monoclinic FePS (P2₁/c) | r2SCAN meta-GGA | principal EFG component Vzz at the Fe site -6.47 ×10²¹ V/m² | EFG asymmetry (Fe) 0.24 | principal EFG component Vzz at the P site 10.1 ×10²¹ V/m² | EFG asymmetry (P) 0.22 | principal EFG component Vzz at the S site -6.25 ×10²¹ V/m² | EFG asymmetry (S) 0.59
trigonal Pt₂LaCaSi₂ (P3̄m1) | r2SCAN meta-GGA | B0 96 GPa